Compound; Symmetry; System; Method; Remark; Result
Al3 Ru2; I4/mmm, tetragonal; platinum diffusion by exchange with a vacancy, on Ru's site, paired with a vacancy of Ru, rich limits set by the pure elements or spontaneous vacancies, ignoring other compounds; PBEsol on r2SCAN geometries; "the same calculation in r2SCAN missed its lab check; an upper bound; diffusion in real samples may be far faster"; "Ru-rich activation energy for diffusion via equilibrium vacancies 5.62 eV; Al-rich activation energy for diffusion via equilibrium vacancies 3.94 eV"
C1 N1 Ti2; I41/amd, tetragonal; diffusion of titanium-site iridium via titanium vacancies, an ordered alloy; RPBE on r2SCAN geometries; "the same calculation in r2SCAN missed its lab check; diffusion in real samples may be far faster"; activation energy of diffusion with equilibrium vacancies, referenced to bulk Ti 8.60 eV
TiB2; P6/mmm; Ca migration by the vacancy mechanism, on Ti's site, paired with a vacancy of Ti, rich limits set by the pure elements or spontaneous vacancies, ignoring other compounds; r2SCAN; "this method missed its lab check; may not be converged with the cell's size; diffusion in real samples may be far faster"; "Ti-rich activation energy for diffusion via equilibrium vacancies 11.31 eV; B-rich activation energy for diffusion via equilibrium vacancies 7.94 eV"
hafnium monocarbide; Fm-3m, cubic; platinum diffusion by exchange with a vacancy, on Hf's site, paired with a vacancy of Hf, rich limits set by the pure elements or spontaneous vacancies, ignoring other compounds; optB86b-vdW on r2SCAN geometries; "the same calculation in r2SCAN missed its lab check; an upper bound; diffusion in real samples may be far faster"; "Hf-rich activation energy for diffusion via equilibrium vacancies 11.94 eV; C-rich activation energy for diffusion via equilibrium vacancies 10.53 eV"